First-principles data

* SrPt2AlSi in P4/nmm: r2SCAN meta-GGA unscreened plasma energy of the conduction electrons 4.93 eV, minimum unscreened plasma energy over polarizations 3.87 eV, lowest plasmon energy ħω_pl 14.94 eV, negative of the ratio of the real to the imaginary part of the permittivity at 633 nm 1.1, fraction of incident sunlight absorbed by an opaque specimen 33 %, visible light transmission (VLT) through a 10 nm film 43 %
* K3MnIn3Br8 in R-3m: r²SCAN+U+rVV10 electron effective mass 0.65 m_0
* NiPd4AlP in P4/mmm, no. 123: r2SCAN meta-GGA mean atoms-in-molecules (AIM) basin volume for Ni 12.1 Å^3, mean atoms-in-molecules (AIM) basin volume for Pd 16.8 Å^3, mean atoms-in-molecules (AIM) basin volume for Al 6.4 Å^3, mean atoms-in-molecules (AIM) basin volume for P 12.7 Å^3
* SrAu3Al3 in Pmmn, no. 59: r2SCAN meta-GGA resistivity × MFP, worst axis 31.7 ×10⁻¹⁶ Ω m²
* La2Pt3Ge in Pmm2, no. 25: r2SCAN meta-GGA imaginary part of the interband dielectric function at 3 eV 13, imaginary part of the interband dielectric function at 5 eV 7.8
* La3(TeO6)(BO3) in P63: r2SCAN meta-GGA formation enthalpy -3.0 eV atom⁻¹
* YCoSb2 in P4/nmm, no. 129: r2SCAN meta-GGA closest Co–Sb contact distance 2.54 Å, shortest Sb–Sb bond length 3.07 Å, closest Y–Co contact distance 3.13 Å
* MgFeCrO4 in P4122: r²SCAN+U saturation magnetisation μ_0M_s 0.31 T
* BaCuIn in Pnma, no. 62: r2SCAN meta-GGA closest Cu–In contact distance 2.68 Å, closest Ba–Cu contact distance 3.17 Å
* Au6Sn2Si in P2_1/c, no. 14: r2SCAN meta-GGA closest Au–Si contact distance 2.45 Å, closest Au–Sn contact distance 2.80 Å
* Ca2PuIr2 in Immm, no. 71: r2SCAN meta-GGA electronic density of states at the Fermi level N(EF) 0.49 per eV per atom
* La12Fe6In in Im-3: r2SCAN meta-GGA formation enthalpy 0.1 eV atom⁻¹
* C5H7N3O2 in P2_1/c, no. 14: r²SCAN+rVV10 occupation n_2p per C atom 2.7, occupied C 2p band center relative to the valence band maximum -4.72 eV, occupation n_1s per H atom 0.7, occupied H 1s band center relative to the valence band maximum -5.01 eV, occupation n_2p per O atom 4.4, occupied O 2p band center relative to the valence band maximum -3.25 eV
* alpha-HgI2 in P42/nmc: HSE06 hybrid DFT calculated energy band gap 2.0 eV [experimental value: band gap = 2.1 eV (tetragonal (red), single crystal)]
* Na4BiIn3O8 in R-3m: r2SCAN meta-GGA closest In–O contact distance 2.22 Å, closest Bi–O contact distance 2.35 Å, closest Na–O contact distance 2.38 Å
* ScMnRuSi2 in I-4m2, no. 119: r2SCAN meta-GGA σ_abs/V for a small spherical nanoparticle in water at λ = 400–700 nm 15 μm²/μm³, σ_abs/V for a small spherical nanoparticle in water at λ = 700–1350 nm 4.5 μm²/μm³